First-principles data

Formula & Space group & Method & Shear modulus G [GPa] & Young's modulus [GPa] \\
\hline
ordered CuGaTe$_{1.5}$Se$_{0.5}$ & C2 & r2SCAN & 29 & 75 \\
Cr$_{3}$Fe$_{3}$Li$_{4}$O$_{16}$Sb$_{2}$ & Cm & r²SCAN+U & 82 & 210 \\
ordered Mg$_{0.5}$Cd$_{0.5}$Te$_{0.75}$Se$_{0.25}$ & C2 & r²SCAN+rVV10 & 14 & 38 \\
P$_{2}$PtTh$_{2}$ & P6$_{3}$/mmc & r2SCAN & 68 & 176 \\